O diffusion along the symmetrical [1-10] tilt boundary (Σ = 3, (111) boundary plane) in body-centred cubic Ta; DFT-r2SCAN (remark: this method missed its lab check); oxygen interstitial migration energy in the [1-10] direction: 1.96 eV; oxygen interstitial migration energy in the [11-2] direction: 1.96 eV
O diffusing along the (11-21)[1-100] STGB of hcp Ti; RPBE (remark: the same calculation in r2SCAN missed its lab check); oxygen interstitial migration energy in the [1-100] direction: 2.14 eV; oxygen interstitial migration energy in the [11-2-6] direction: 2.14 eV